Calculated properties

Ge3H, sheet, with Cl for the outermost H by DFT (PBE) → work function 5.86 eV